Calculated properties

## γ-InSe (R3m) with 3.12 at.% of the Se sublattice occupied by Br (5.3×10^20 cm^-3), layered bulk, periodic neutral impurities, site with 3 In neighbors in the layer's upper half (z), cell held at the host r2SCAN+rVV10 lattice, point group 3m at the dopant, SOC neglected
HSE06 on r²SCAN+rVV10 geometries results
remark: this method missed its lab check; another form is close in energy, and other methods may prefer it
theoretical change in the band gap on doping (between the host-like band edges): -0.029 eV